First-principles data

SiH3 adsorbed on fluorinated monoclinic HfO2(-111), with 18.3 F per nm², coverage 0.76 per nm², intact
functional: r²SCAN+rVV10
remark: the surface is metastable, as it has a lower form; a bond of the surface opens
d$_{min}$(Si_ads-F_surf): 1.67 Å
largest Si-H bond length change, adsorbed minus free molecule: -0.018 Å

amorphous mixed oxide of indium, gallium and zinc in the atomic proportions 4:1:1, Zn atom (bonded to 4 O; 3.61 Å from the defect) at an O vacancy holding one H (charge -1; as H on metal; the missing O was bonded to 2 In and 2 Ga; nearest metals Ga at 1.8 Å, Ga at 2.2 Å, In at 2.3 Å, In at 2.3 Å and Ga at 3.4 Å)
functional: r²SCAN
remark: not checked against measurements; a learned potential made the glass; the structure isn't a minimum in HSE06; it may ionize in a larger cell; metals trap two of the electrons, and in HSE06 such forms are almost never as stable as charge +1; without the cell's charged background, about 0.2 eV higher per unit of positive charge; with the core hole its sign may differ
Zn 1s binding energy shift in the initial-state approximation, relative to the Zn mean in the pristine film: 0.49 eV
defect-induced initial-state shift in the Zn 1s binding energy of the same atom: 0.08 eV

one Hf atom on free-standing pristine monolayer GaS
functional: r²SCAN+rVV10
remark: not checked against measurements; a trap on the path costs more to leave; the highest hop lies on one face, not in the crossing
through-sheet diffusion barrier from where the atom lands: 0.05 eV

H interstitial near the nitrided SiO$_2$/4H-SiC interface on the polar faces, 1.5 Å into the amorphous SiO2 from interface 1, the Si face, (0001), of 4H-SiC against nitrided SiO2, bonded to 1 C at charge +2, bonded to 1 C at charge -1, Fermi level at the VBM of 4H-SiC, against H2 molecules
functional: r²SCAN
remark: one site in one model; includes a wider rearrangement of the stack; not converged with the cell's size; not checked against measurements
ΔE$_f$, charge state +1: -2.12 eV

argutite (germanium dioxide), interstitial C atom (C$_\text{i}$), lowest-energy state along the hop path
functional: HSE06
remark: not checked against measurements
relaxation volume ΔV$_{rel}$ of the +2 charge state, Fermi energy at the valence band edge: 10.9 Å3
relaxation volume at charge +2, Fermi level at the bottom of the conduction band: 27.8 Å3

H$_3$O⁺-assisted hydrolysis of Sn(OH)$_3$–OSn(OH)$_3$ (a cluster mimicking SnO$_2$) at the Sn–O bond in water, 1 further explicit water, etchant at 1 mol/L, hydrolysis
functional: ωB97M-V/SMD//B3LYP-D4
remark: this method missed its lab check; the metal has fewer neighbors than in many solids, so may react far more easily than its film; the metal may hold too few waters; with so few waters the separated reactants lie too high, so the etchant seems too reactive; ωB97M-V's barriers on metals are below measured ones; forms with a further bridge, which can be much lower, were left out
gas-phase electronic term ΔE‡_gas of the Gibbs energy of activation at 25 °C: 103.7 kJ mol⁻¹
continuum solvation contribution to ΔG‡ at 25 °C: -72.5 kJ mol⁻¹
zero-point energy contribution to the Gibbs free energy of activation at 25 °C: 2.8 kJ mol⁻¹
ΔH‡_thermal (25 °C, excl. ZPE): -1.3 kJ mol⁻¹
entropy correction (-TΔS) to the Gibbs activation energy at 25 °C: 2.1 kJ mol⁻¹

monoclinic ZrO$_2$, space group P21/c, doped with antimony (18.8% of cation sites) and containing 4.69% compensating oxygen vacancies, zero pressure, one Zr$_{26}$Sb$_6$O$_{61}$ SQS
functional: HSE06
remark: not checked against measurements
theoretical bandgap (counting any defect levels): 3.00 eV

amorphous mixed oxide of indium, gallium and zinc in the atomic proportions 3:1:1, O atom (bonded to 1 In, 1 Ga and 1 Zn; 2.96 Å from the defect) at interstitial H (charge -1; as a hydroxyl; nearest metals Zn at 2.5 Å, Ga at 2.5 Å, Zn at 2.5 Å, In at 2.6 Å and In at 2.8 Å)
functional: LAK on r²SCAN geometries
remark: such values missed their lab check; a learned potential made the glass; it may ionize in a larger cell; metals trap two of the electrons, and in HSE06 such forms are almost never as stable as charge +1; includes a lasting rearrangement of the glass
NQCC C_Q for ¹⁷O: 4.34 MHz

InGaZnO$_4$ quenched into the amorphous state at 270 K ps⁻¹, O atom (neighbours Zn at 1.90 Å (which has 4 O), Zn at 1.97 Å (4 O), Zn at 2.01 Å (4 O), In at 2.27 Å (6 O)), defect-free, melt-quenched sample 3, broadened by 1 eV, energy scale aligned to the experimental peak of ZnO
functional: r²SCAN with half a core hole
remark: not checked against measurements; a learned potential made the glass
O K-edge absorption intensity at the top of peak 1 of 3 (as a cross section): 1.01 Mb
cross section at the 2nd of 3 maxima in the O K-edge NEXAFS: 1.11 Mb
photoabsorption cross-section σ at the 3rd of 3 O K-edge peaks: 0.44 Mb

hydroxylated α-Al2O3(0001), with 15.3 bridging OH per nm², reaction O-H* + BCl3 → O-BCl2* + HCl (first ligand exchange), 1.37 nm² cell
functional: RPBE//r²SCAN+rVV10
remark: r2SCAN+rVV10 missed its lab check on barriers
forward reaction barrier from the adsorbed state: 0.38 eV
energy of the transition state above the separated reactants: 0.06 eV

gaseous Ta(NtBu)⁺, singlet, cation of: (tert-butylimido)tantalum
functional: PBE0-D3(BJ)//ωB97X-D3(BJ)
remark: a ground state's spin is unsure
electronic energy of the triplet state with respect to the singlet state: -0.03 eV

SiFI on the Si-terminated (10$\bar{1}$2) surface of TaSi$_2$
functional: RPBE//rev-vdW-DF2
remark: the same calculation in rev-vdW-DF2 missed its lab check
E$_f$ (vs. HF(g), SiH$_4$(g), HI(g), H$_2$(g)): -1.65 eV

substitutional Zr at a top-layer Si site of the Si-terminated CoSi$_2$(111) surface
functional: rev-vdW-DF2
vertical position of Zr above the clean surface's outermost atoms: 0.41 Å
off-site relaxation distance of zirconium: 0.41 Å
minimum Zr–Co interatomic distance: 2.46 Å
minimum Zr–Si interatomic distance: 2.86 Å
Zr Bader charge: 1.29 e
maximum displacement of the host atoms: 0.02 Å

gas-phase dissociation Ru(acac)(CO)2 → Ru(acac)(CO) + CO, acac: acetylacetonato
functional: B2GP-PLYP-D3(BJ)//ωB97X-D3(BJ)
remark: not checked against measurements
bond cleavage energy at 0 K: 2.52 eV

adsorbed Mo[(CH$_3$)$_3$CN]2 on the silicon-terminated (110) surface of Mo$_3$Si
functional: RPBE//rev-vdW-DF2
remark: the same calculation in rev-vdW-DF2 missed its lab check
formation energy relative to Mo(s), CH$_4$(g), NH$_3$(g) and H$_2$(g): 7.31 eV

aqueous cleavage of the Si-Ge bond of SiH-Ge at a corner of a ten-atom cage cut from silicon and capped with H, as on a (111) face, with Si elsewhere (a cluster model of SiGe) by OH⁻, microsolvated by 3 additional H2O, c(etchant) = 1 mol/L, direct path without an adduct
functional: ωB97M-V/C-PCM//B3LYP-D4
remark: this method missed its lab check; the change with temperature is unreliable; ωB97M-V's barriers for Ge and SiGe are far above those from measured etch rates
log10 k (Eyring, per bond, k in s⁻¹, 80 °C, 1 M etchant): 4.2

gaseous TiBr3, name: titanium tribromide
functional: ωB97X-D3(BJ)
zero-point vibrational energy: 0.078 eV

amorphous TiO$_2$ with 4.1 OH per 100 Å² of surface, reaction O-H* + Ti(NMe2)4 → O-Ti(NMe2)3* + HNMe2 (Ti(NMe2)4 = tetrakis(dimethylamido)titanium) at a full inhibitor layer of bis(dimethylamino)dimethylsilane (bound by SiMe2(NMe2)2 + H* → SiC4H12N* + C2H7N; 2.0 per nm²), less one molecule per cell,, 1.46 nm² periodic slab model
functional: HSE06-D3(BJ)//r²SCAN+rVV10
remark: not checked against measurements; an unconfirmed saddle; one patch of a glass that a learned potential made
saddle-point energy relative to the isolated reactants: -0.86 eV
transition-state energy relative to the adsorbed state: 0.76 eV

isolated system of one neutral ruthenium atom and one neutral tellurium atom, best candidate found for the electronic ground state
functional: scalar-relativistic r²SCAN
HOMO eigenvalue at an interatomic distance of 0.8 Å: -4.63 eV
HOMO eigenvalue at an interatomic distance of 0.9 Å: -4.18 eV
HOMO eigenvalue at an interatomic distance of 1 Å: -4.69 eV
HOMO eigenvalue at an interatomic distance of 1.1 Å: -4.47 eV
HOMO eigenvalue at an interatomic distance of 1.2 Å: -4.80 eV
HOMO eigenvalue at an interatomic distance of 1.3 Å: -4.35 eV

cubic LuRu in Pm$\bar{3}$m, orientation-averaged, single crystal, diffuse surface scattering (p = 0)
functional: PBEsol + a Boltzmann size-effect model
remark: not checked against measurements; its bulk resistivity comes from a calculation that missed its lab check
square-wire resistivity at 295 K and 5 nm linewidth: 23.4 μΩ·cm
square-wire resistivity at 295 K and 10 nm linewidth: 16.2 μΩ·cm
square-wire resistivity at 295 K and 20 nm linewidth: 12.5 μΩ·cm
square-wire resistivity at 295 K and 50 nm linewidth: 10.4 μΩ·cm

amorphous mixed oxide of indium, gallium and zinc in the atomic proportions 1:1:4, Zn atom (bonded to 4 O; 3.95 Å from the defect) at interstitial H (charge -1; as H on metal; nearest metals Zn at 1.7 Å, In at 1.9 Å, Zn at 2.5 Å, In at 2.9 Å and Zn at 3.2 Å)
functional: LAK on r²SCAN geometries
remark: such values missed their lab check; a learned potential made the glass; usually not the lowest form at this charge
C_Q(⁶⁷Zn): 22.9 MHz

gas-phase dissociation RuMeF2⁺ → RuMeF⁺ + F
functional: ωB97M-V//ωB97X-D3(BJ)
remark: not checked against measurements; a ground state's spin is unsure
dissociation energy at 0 K: 3.33 eV

I2 adsorbed on NiSi(111) exposing both Ni and Si atoms
functional: r²SCAN+rVV10//rev-vdW-DF2
remark: the same calculation in rev-vdW-DF2 missed its lab check on binding energies; some starts fell apart, so it may be short-lived
adsorption Gibbs free energy ΔG$_{ads}$(T, p) at T = 200 °C and p = 10 Pa, harmonic approximation: 0.09 eV
adsorption Gibbs free energy ΔG$_{ads}$(T, p) at T = 300 °C and p = 10 Pa, harmonic approximation: 0.32 eV
adsorption Gibbs free energy ΔG$_{ads}$(T, p) at T = 400 °C and p = 10 Pa, harmonic approximation: 0.55 eV

adlayer of dmap on Al-terminated θ-CuAl2(001), 1.46 nm² cell, dmap: 1-dimethylamino-2-propoxide
functional: rev-vdW-DF2
eΦ at an adsorbate coverage of 0.7 per nm²: 2.97 eV
layer-averaged Bader charge of the adsorbates at a surface density of 0.7 nm⁻²: -1.05 e
eΦ at an adsorbate coverage of 1.4 per nm²: 2.22 eV
layer-averaged Bader charge of the adsorbates at a surface density of 1.4 nm⁻²: -1.09 e
eΦ at an adsorbate coverage of 2.1 per nm²: 2.09 eV
layer-averaged Bader charge of the adsorbates at a surface density of 2.1 nm⁻²: -1.06 e

O$_2$ molecule at an interstitial site in amorphous InGaZnO with an In:Ga:Zn ratio of 1:3:6, void-adjacent site where it sits as triplet O$_2$ in charge state 0, one O not bonded to any metal, the other bonded to Zn at 2.43 Å
functional: HSE06
remark: a learned potential made the glass; not checked against measurements, and a related check on crystals missed; one site in one model
E$_c$ − ε(2-/0): 0.53 eV
E$_c$ − ε(1-/0): 0.62 eV
E$_c$ − ε(2-/1-): 0.44 eV

amorphous Ta2O5, one He atom, at one cell's bottleneck, in a ring of 6 Ta and 6 O atoms, centred 1.83 Å from the nearest atom of the undisturbed glass, closest contact He to O 2.04 Å
functional: rev-vdW-DF2 on r²SCAN+rVV10 geometries
remark: not checked against measurements; a learned potential made the glass
activation energy for permeation, from the gas phase to the top of the easiest path through the glass: 1.06 eV
diffusion barrier (highest point on the lowest-barrier path through the glass, relative to the lowest-energy site): 1.14 eV

bare Cu(111), reaction Hf(NO3)4 → HfN4O12* (with its ring open) at a full inhibitor layer of acetic acid (bound by AcOH → C2H3O2* + ½ H2; 6.7 per nm²), 1.48 nm² cell, gas at 10 Pa
functional: transition-state theory on rev-vdW-DF2//r²SCAN+rVV10
remark: not checked against measurements; an unconfirmed saddle; the inhibitors move aside, over an unknown barrier; the product can fall back, so it assumes a further step that takes 1 s; with estimated vibrations
lg(r$_{net}$ / s⁻¹) per site, competing pathways excluded, T = 150 °C: -9.4
lg(r$_{net}$ / s⁻¹) per site, competing pathways excluded, T = 250 °C: -8.1
lg(r$_{net}$ / s⁻¹) per site, competing pathways excluded, T = 350 °C: -8.8

orthorhombic copper(II) sulfide, r²SCAN geometry, a < b < c setting
functional: r²SCAN + Boltzmann transport with a constant mean free path
remark: not checked against measurements
transverse orbital magnetoresistance Δρ/ρ at Bλ = 100 T nm (averaged over three axes): 0.78 %
transverse orbital magnetoresistance Δρ/ρ at Bλ = 1000 T nm (averaged over three axes): 28 %
three-axis-averaged longitudinal orbital magnetoresistance at Bλ = 100 T·nm: 0.55 %
three-axis-averaged longitudinal orbital magnetoresistance at Bλ = 1000 T·nm: 6.1 %

CCNC adsorbed on CoAl(110) exposing both Al and Co atoms
functional: RPBE//rev-vdW-DF2
remark: the same calculation in rev-vdW-DF2 missed its lab check
formation energy referenced to gas-phase CH$_4$, NH$_3$ and H$_2$: 6.71 eV

Ga dangling bond (two As and one O neighbours) near the interface of Al$_2$O$_3$ on Ga-terminated GaAs(001), 0.5 Å into the GaAs from interface 2, the lower cation-terminated (001) face of GaAs against Al2O3, total charge 0, reaction: Ga• + H2 → Ga-H + H
functional: r²SCAN+rVV10
remark: one path at one site in one model; the released atom ends up bonded, not free; not checked against measurements
energy change from the isolated neutral dangling bond and gaseous H$_2$ to the initial state: 0.16 eV
relative energy of the transition state (zero: separated neutral dangling bond and H$_2$ gas molecule): 0.76 eV
ΔE$_{FS}$ vs. DB⁰ + H$_2$(g): 0.26 eV
reaction energy ΔE$_r$ with non-interacting reactants and non-interacting products: 1.36 eV

gas-phase reaction Ni(CO)3(PEt3) → Ni(CO)3 + PEt3
functional: ωB97M(2)//PBE0-D3(BJ)
remark: this method missed its lab check
bond dissociation enthalpy at 298 K: 194.5 kJ mol⁻¹

aqueous SiH(GeH$_3$)$_2$-GeH$_3$ + HF$_2$⁻ reaction (Si–Ge cleavage, SiGe cluster model), associative attack at 1 molar etchant, with 3 more water molecules included explicitly
functional: ωB97M-V/SMD//B3LYP-D4
remark: this method missed its lab check; no saddle was found, so a constrained structure stands in for it
ΔG of TS2 vs. separated reactants (Si–Ge cleavage, 25 °C): 88.7 kJ mol⁻¹